| formula | system | method | result |
|---|---|---|---|
| gaseous BH2(NMe3) | name: dihydrido(trimethylamine)boron | ωB97X-D3(BJ) | r(B-H) (center to ligand) 1.206 Å; internuclear separation R(B–N) 1.615 Å; H–B–H valence angle 123 °; H–B–N angle 110 ° |
| gaseous BHMeCl⁺ | doublet, cation of: chloro(methyl)borane | ωB97X-D3(BJ) | r(B-H) (center to ligand) 1.228 Å; internuclear separation R(B–C) 1.667 Å; internuclear separation R(B–Cl) 1.642 Å; C–B–Cl angle 132 °; C–B–H angle 97 °; Cl–B–H angle 131 ° |